DFT results

* Sc-Hf-Ni compound Sc$_{5}$Hf$_{5}$Ni$_{9}$ (space group I$\bar{4}$): r²SCAN density 8.81 g/cm³, energy above competing phases 80 meV/atom, cohesive energy 5.32 eV/atom, states at Fermi level 0.57 per eV per atom
* Sr2HfGeO6 (space group P4/mbm): DD-r2SCANH with spin-orbit coupling excess of the least direct gap over the band gap by DD-r2SCANH 0.00 eV